DFT results

Formula & Functional & Grain boundary energy [J m⁻²] \\
\hline
Σ = 19 (331) copper grain boundary & r2SCAN (VASP, on a learned potential's structure, cutoff ev: 450, mesh ang: 45) & 0.915 \\